zinc-blende ZnS [F-43m] / rev-vdW-DF2 / longitudinal sound velocity 5.35 km/s / shear wave velocity 2.84 km/s / θD 345 K; vs expt.: longitudinal speed of sound 5.38 km/s (sphalerite, isotropic polycrystalline average), transverse speed of sound 2.56 km/s (sphalerite, mean value for mineral), Debye temperature 340 K (β (cubic), single crystal)